Computed values

| Crystal | Space group | Case | Theory | Theoretical band gap Eg [eV] |
|---|---|---|---|---|
| Rh₃Ta(0001) surface | P6₃/mmc | thickness t = 8.8 Å | HISS | 0.00 |